DFT results

With RPBE//r2SCAN+rVV10, we obtain for the reaction O-H* + Si2H6 → O-SiH3* + SiH4 (first ligand exchange) on OH-covered a-SiO2 with 4.1 OH nm⁻² (cell cross-section 1.45 nm² parallel to the surface) (remark: r2SCAN+rVV10 missed its lab check on barriers; one patch of a glass that a learned potential made) an activation energy from the adsorbed state of 1.84 eV, an E_TS relative to separated reactants of 2.05 eV, a reverse barrier from the adsorbed products of 2.61 eV and a max(E_j − E_i) over all states i and later states j of the reaction path, including the desorbed state of 2.05 eV.